DFT results

LAK ΔSCF on r2SCAN geometries gives a Ga atom (neighbours O at 1.84, 1.85, 1.85 and 1.90 Å; nearest metal Ga at 2.82 Å; 2.01 Å from the defect) at an O vacancy (charge +2; the missing O was bonded to 3 Ga; nearest metals Ga at 2.0 Å, Ga at 2.1 Å, Ga at 2.7 Å, Ga at 3.0 Å and Ga at 3.0 Å) in amorphous Ga2O3 (remark: not checked against measurements; a learned potential made the glass; without the cell's charged background, about 0.2 eV higher per unit of positive charge) a Ga 2p chemical shift in binding energy, referenced to the average of all Ga sites in the defect-free film of 0.17 eV.
HSE06 ΔSCF on r2SCAN geometries predicts that a metal with a share of the trapped electrons at an O vacancy holding one H (charge -1; with two electrons trapped on metals) in amorphous InGaZnO4 of low density (5.24 g/cm³) (remark: not checked against measurements; a learned potential made the glass; without the cell's charged background, about 0.2 eV higher per unit of positive charge; some sites may ionize in a larger cell; most sites are probably less stable than at charge +1) has a mean shift in Ga 2p core-electron binding energy (ΔCEBE) across 7 sites where the atom is gallium, measured from that element's average in the defect-free film of -0.57 eV, a lower end of the range of Ga 2p binding-energy shifts ΔE_b at 7 Ga sites (zero at the Ga mean of the film without defects) of -0.85 eV, a Ga 2p chemical shift with respect to the average Ga 2p binding energy in the defect-free film, highest of 7 sites where that atom is gallium of -0.01 eV, a mean shift in Zn 2p core-electron binding energy (ΔCEBE) across 8 sites where the atom is zinc, measured from that element's average in the defect-free film of 0.01 eV, a lower end of the range of Zn 2p binding-energy shifts ΔE_b at 8 Zn sites (zero at the Zn mean of the film without defects) of -0.49 eV and a Zn 2p chemical shift with respect to the average Zn 2p binding energy in the defect-free film, highest of 8 sites where that atom is zinc of 0.61 eV.
HSE06 ΔSCF on r2SCAN geometries predicts that a Ga atom (with a share of the trapped electrons; neighbours O at 1.87, 1.92 and 2.12 Å; nearest metal In at 2.72 Å; 1.56 Å from the defect) at an O vacancy holding one H (charge -1; as H on metal; the missing O was bonded to 3 In and 1 Ga; nearest metals Ga at 1.6 Å, In at 2.2 Å, In at 2.4 Å, In at 2.5 Å and Ga at 3.4 Å) in amorphous In-Ga-Zn oxide (In:Ga:Zn = 2:1:2) (remark: not checked against measurements; a learned potential made the glass; it may ionize in a larger cell; metals trap two of the electrons, and in HSE06 such forms are almost never as stable as charge +1; includes a lasting rearrangement of the glass; without the cell's charged background, about 0.2 eV higher per unit of positive charge) has a Ga 2p chemical shift in binding energy, referenced to the average of all Ga sites in the defect-free film of -0.41 eV.
PBEsol ΔSCF on r2SCAN geometries gives Ge on the N site in wurtzite GaN (charge -1, atom: Ga with 3 N at 1.96 Å and 1 Ge at 2.21 Å, 2.2 Å from the defect) (remark: such values missed their lab check, which had only other elements) a Ga 2p core-level shift relative to the perfect crystal of -0.91 eV.
LAK ΔSCF on r2SCAN geometries gives a Ga atom (neighbours O at 1.79, 1.85, 1.86 and 1.99 Å; nearest metal Zn at 2.88 Å; 2.07 Å from the defect) at an O vacancy (charge +2; the missing O was bonded to 1 In, 1 Ga and 1 Zn; nearest metals Ga at 2.1 Å, Zn at 2.1 Å, In at 2.3 Å, In at 3.7 Å and In at 3.8 Å) in amorphous 2:1:1 indium-gallium-zinc oxide (remark: not checked against measurements; a learned potential made the glass; without the cell's charged background, about 0.2 eV higher per unit of positive charge) a Ga 2p chemical shift in binding energy, referenced to the average of all Ga sites in the defect-free film of 0.75 eV.
HSE06 ΔSCF gives a Ga atom (bonded to 4 As at 2.46 Å; 0.7 Å into the Al0.25Ga0.75As from the interface) in a stack of commensurately strained Al0.25Ga0.75As on (001) GaAs (remark: atoms' shifts narrowly missed their lab check; one small model of the interface; the alloy is an ordered stand-in; includes this model's interface dipole) a Ga 2p chemical shift from the average binding energy in the bulk-like region of the GaAs of 0.03 eV.
r2SCAN ΔSCF on HSE06 geometries gives a Ga atom (bonded to 1 H at 1.84 Å and 4 N at 1.98 to 2.04 Å; bonded to the added H; 4.2 Å into the Al0.25Ga0.75N from the interface at the Ga face (0001) of GaN) (the higher in binding energy of 2 such) at interstitial H (charge -1; 4.8 Å into the Al0.25Ga0.75N from the interface at the Ga face (0001) of GaN) in a stack of commensurately strained Al0.25Ga0.75N on (0001) GaN (remark: atoms' shifts narrowly missed their lab check; one small model of the interface; the alloy is an ordered stand-in; includes this model's interface dipole) a ΔE_B(Ga 2p) with respect to the mean E_B inside the GaN without the defect of -0.58 eV.
HSE06 ΔSCF on r2SCAN geometries gives the complex formed by F at an interstitial site and Ga on the In site in bixbyite In2O3 (charge -1, on the In site with 6 O at 2.18 Å, atom: Ga with 6 O at 1.92 to 2.08 Å, part of the defect) (remark: such values missed their lab check, which had only other elements) a Ga 2p core-level binding energy shift relative to substitutional Ga on the In site in charge state 0 of -0.46 eV.